Simulation summary

single Ir atom adsorbed on clean InP(110) by r²SCAN+rVV10 (remark: the adatom is metastable, as it's lower once it enters or rearranges the surface; it lies within the top layers, so is no ordinary adatom) => shortest interatomic distance to P at the equilibrium adsorption site (lowest in energy) 2.38 Å, height above the topmost atom of the clean surface at the most stable adsorption site -0.52 Å, net Bader charge at the lowest-energy adsorption site -0.44 e, absolute Hirshfeld spin moment of the adatom at its most stable site 0.36 μ_B